DFT results

Within r2SCAN on HSE06 geometries, the complex formed by silicon replacing aluminum and hafnium replacing aluminum in theta-Al₂O₃ (charge -1, spin 1/2, on the Al site with 4 O at a mean 1.77 Å and the Al site with 6 O at a mean 1.93 Å, about Cs symmetry) is found to have a net unpaired spin on all aluminum atoms combined of 0.35 electrons, a net unpaired spin on all hafnium atoms combined of 0.30 electrons, a net unpaired spin on all oxygen atoms combined of 0.33 electrons and a net unpaired spin on all silicon atoms combined of 0.01 electrons.
The complex formed by magnesium replacing aluminum and boron replacing aluminum in wurtzite AlN (charge +1, spin 1, about Cs symmetry) was studied in HSE06, where its net unpaired spin on all aluminum atoms combined equals 0.00 electrons, its net unpaired spin on all boron atoms combined equals 0.00 electrons, its net unpaired spin on all magnesium atoms combined equals 0.02 electrons and its net unpaired spin on all nitrogen atoms combined equals 1.98 electrons.